Bi_4/m-HfO₂(1̄11) (clean surface), no reaction with the surface
functional: HSE06+D3(BJ)//r2SCAN+rVV10
remark: the same calculation in r2SCAN+rVV10 missed its lab check
energy of the heaped or upright form less the flat-lying form: -0.68 eV

the gas-phase dissociative electron attachment e⁻ + Nb(O)Me3 → NbMe3 + O⁻
functional: B2GP-PLYP-D3(BJ)//ωB97X-D3(BJ)
remark: not checked against measurements
thermochemical threshold Eth(0 K): 6.92 eV

gas-phase dissociative electron attachment e⁻ + Rh(Me-amd)(C2H4)2 → Rh(C2H4)2 + Me-amd⁻, Me-amd: N,N'-dimethylacetamidinato
functional: B2GP-PLYP-D3(BJ)//ωB97X-D3(BJ)
remark: not checked against measurements
thermochemical threshold Eth(0 K): 1.82 eV

an isolated pair of neutral C and W atoms, lowest electronic state found, spin-unrestricted
functional: scalar-relativistic r2SCAN
⟨S²⟩ at 0.2 Å: 0.00
⟨S²⟩ at 0.25 Å: 0.00
⟨S²⟩ at 0.3 Å: 0.00
⟨S²⟩ at 0.35 Å: 0.00
⟨S²⟩ at 0.4 Å: 0.00
⟨S²⟩ at 0.45 Å: 0.00

amorphous InGaZnO4, O atom (bonded to 2 In and 1 Ga; 3.96 Å from the defect) at an O vacancy holding one H (charge -1; as H on metal; the missing O was bonded to 2 Ga and 1 Zn; nearest metals Ga at 1.9 Å, Zn at 2.1 Å, Ga at 2.7 Å, Ga at 3.1 Å and Zn at 3.4 Å)
functional: HSE06 on r2SCAN geometries
remark: such values missed their lab check; a learned potential made the glass; it may ionize in a larger cell; metals trap two of the electrons, and in HSE06 such forms are almost never as stable as charge +1
¹⁷O NMR quadrupolar coupling parameter C_Q: 4.17 MHz

a-GaZnO (Ga:Zn = 1:5), O atom (neighbours Zn at 1.92 Å (which has 3 O), Zn at 1.95 Å (4 O), Zn at 2.01 Å (4 O), Zn at 2.20 Å (4 O)), sample 2, generated by quenching, no defect introduced
functional: r²SCAN
remark: not checked against measurements; a learned potential made the glass
initial-state O 1s core-level shift (CLS) from the mean O binding energy in the defect-free film: 0.47 eV

RhAl (Pm-3m), free-standing 0.63 nm thick (110) film, 3 atomic layers, with 8 N atoms/nm² adsorbed in an ordered layer on the top face
functional: r²SCAN
remark: magnetic here, unlike the bulk, perhaps spuriously; functionals differ widely on its moments; the adsorbed layer is unstable against desorbing as molecules
density of states at the Fermi energy per conductor atom: 0.493 states/(eV atom)

Ru(0001), with a quarter layer of O in hcp hollows (2×2), F atom (in CF; bonded to C) of reacted CF2 (split into CF (on Ru) and F (on Ru)), coverage 0.99 per nm²
functional: r2SCAN+rVV10
remark: other products may be lower
r(F-C): 1.31 angstrom
vertical distance above the highest heavy atom of the adsorbate-free surface: 1.5 angstrom

bixbyite indium oxide (Ia3̄), Be incorporated on the In sublattice (Be_In), In site symmetry C2, defect charge -1, Be off-site, excl. free-carrier scattering, N_def = 1e20 cm^-3
functional: PBEsol (partly with r2SCAN force constants) + T-matrix and Boltzmann transport
remark: the same calculation in r2SCAN missed its lab check on dopants that give free carriers; the defect's scattering is probably a little low
lattice thermal conductivity at 300 K with defect scattering from force-constant changes only: 10.1 W m-1 K-1

a-SiO₂ (normal density, bond-switching model), reaction Si-O + HF → Si-F + H-O of one molecule with one Si-O bond, at a typical Si–O–Si linkage of 130°, breaking bond 1.63 Å, target Si bonded to 4 O, leaving O to 2 Si
functional: r2SCAN+rVV10
remark: the glass is a bond-switching model
zero-point contribution to the precursor-state energy (referenced to the gas-phase molecule and pristine glass): 0.07 eV
ΔZPE‡ relative to the separated gas molecule and glass host: 0.00 eV
ZPE correction to the reaction energy (from the gas-phase molecule and pristine glass): 0.11 eV

gaseous RhOF⁺, doublet, cation of: fluorooxorhodium
functional: PBE0-D3(BJ)//ωB97X-D3(BJ)
relative electronic energy of the quartet state (doublet = 0): 0.40 eV

a-GaZnO (Ga:Zn = 1:1), Zn atom (neighbours O at 1.96, 1.96 and 1.99 Å; nearest metal Zn at 2.95 Å; 1.91 Å from the defect) with the most spin in its sphere at an O vacancy (charge +1; the missing O was bonded to 2 Ga and 1 Zn; nearest metals Zn at 1.9 Å, Ga at 2.1 Å, Ga at 2.3 Å, Ga at 3.2 Å and Zn at 3.2 Å)
functional: r²SCAN
remark: not checked against measurements; a learned potential made the glass; it may ionize in a larger cell; the isotropic part lacks core polarization; this form is never the stable one in HSE06
⁶⁷Zn isotropic hf coupling: 437 MHz
principal ⁶⁷Zn hyperfine coupling constant of smallest magnitude: 428 MHz
⁶⁷Zn hyperfine coupling Ayy (intermediate-magnitude principal value): 428 MHz
zinc-67 principal hyperfine parameter A of largest magnitude: 455 MHz

splitting of a free BBr₂I molecule into neutral BBr₂ and I fragments
functional: PBE0-D3(BJ)//ωB97X-D3(BJ)
remark: not checked against measurements
ΔE_diss(0 K): 3.38 eV

non-crystalline In–Ga–Zn oxide with [In]:[Ga]:[Zn] = 4:2:3, 12 O atoms (those within 4 Å of the defect) at an O vacancy (charge +2; the missing O was bonded to 2 In and 2 Zn; nearest metals Zn at 2.3 Å, In at 2.5 Å, Zn at 2.6 Å, In at 3.1 Å and In at 3.3 Å)
functional: r²SCAN
remark: not checked against measurements; a learned potential made the glass; without the cell's charged background, about 0.2 eV higher per unit of positive charge
average initial-state O 1s core-level binding energy shift relative to the same atoms in the defect-free structure: 0.19 eV

the reaction AlH(hfac)* → Al(hfac)* + H* on Al-terminated θ-CuAl2(001), hfac: hexafluoroacetylacetonate
functional: rev-vdW-DF2
remark: this method puts whole depositions too far uphill
surface reaction energy ΔE, each adsorbate in its own cell: 0.73 eV

SiBr₂I on the silicon-terminated (021) surface of C49-phase TiSi₂ (lattice parameters a < c < b)
functional: RPBE//rev-vdW-DF2
remark: the same calculation in rev-vdW-DF2 missed its lab check; the surface itself rearranges; a bond is so stretched that an adsorbate may be little more than its pieces; some starts fell apart, so it may be short-lived
formation energy w.r.t. HBr(g) + SiH₄(g) + HI(g) + H₂(g): -1.75 eV

N occupying the oxygen site in amorphous 10:1:1 In-Ga-Zn oxide, Fermi level at the CB minimum, reservoirs ½N₂ and ½O₂
functional: HSE
remark: a learned potential made the glass; not checked against measurements, and a related check on crystals missed
standard deviation of the defect formation energy across sites (q = +1): 0.42 eV
standard deviation of the defect formation energy across sites (q = -1): 0.31 eV

the reaction TaCp(CO)4* → Ta(cyclo[CCHCHCHCH])(CO)4* + H* on Al-terminated Al3Ta(110)
functional: rev-vdW-DF2
C–H distance in the transition state, breaking bond: 1.40 angstrom
modulus of the imaginary harmonic frequency of the transition structure on a rigid slab: 1145 cm-1
net QTAIM charge on the adsorbate in the transition state: -1.68 e
ZPE difference between transition state and initial state: -0.19 eV

interstitial F in amorphous In-Ga-Zn oxide (In:Ga:Zn = 2:2:1), at a site where it rests at charge -1 as a fluoride ion, with F bonded to In at 2.19 Å, Ga at 2.21 Å, In at 2.21 Å, Fermi level at the conduction band minimum, against ½F2
functional: HISS
remark: a learned potential made the glass; not checked against measurements; one site in one model
formation energy of the defect in the -1 charge state: -3.66 eV

a free-standing (210) film of 5 cation layers cut from antipolar orthorhombic (Pbca) Hf0.5Zr0.5O2, indexed on a 10.0 × 5.2 × 5.1 Å cell, Hf and Zr in alternate planes, bare
functional: r2SCAN+rVV10
remark: not checked against measurements
diagonal component of the surface stress tensor along the 5.06 Å cell edge (tension positive): -1.83 N/m
surface stress τ transverse to the 5.06 Å unit-cell edge (τ > 0 tensile): 3.60 N/m
magnitude of the surface shear stress along the 5.06 Å cell edge: 0.00 N/m

N substituting for O in a stack of amorphous HfO₂ sandwiched between Ti₃AlC(001) electrodes, 1.6 Å from the terminating plane of the electrode at interface 1, local bonding 1 Al + 2 Hf, density per area 7.2×10¹³ cm⁻²
functional: LAK
remark: one site in one model; only its sign was checked against measurements
change in the barrier to electrons at the gate electrode (positive when the effective work function goes up): 0.09 eV

H-terminated Si₀.₅Ge₀.₅(100)-(2×1) (one H per dimer atom), recoil ejection of SiH from the surface, SiH launched as a whole along the outward normal, its Si having 3 bonds to surface Ge and lying 1.47 Å below the outermost atom, 1.22 nm² surface cell, T = 0 K
functional: r2SCAN+rVV10 on r2SCAN geometries
remark: not checked against measurements
unrelaxed removal energy of neutral SiH (all atoms fixed): 6.67 eV

the reaction CHOH* → HCO* + H* on Si-terminated tetragonal MoSi2(112)
functional: RPBE//rev-vdW-DF2
remark: not checked against measurements; the surface itself rearranges
surface reaction energy ΔE, each adsorbate in its own cell: -0.49 eV

heavily Sb-doped 4H-SiC (P6_3mc) with 6.25% substitution on the C sublattice (3.0×10²¹ cm⁻³), dopants: neutral and periodic, site: hexagonal, neighbors: 4 Si, lattice: undoped r2SCAN, site symmetry: 3m, SOC: off
functional: TASK on r2SCAN geometries
remark: not checked against measurements; another form is close in energy, and other methods may prefer it
total magnetization per dopant atom: 0.64 μB
μ(Sb): 0.07 μB
local magnetic moment on the neighbors of Sb: 0.11 μB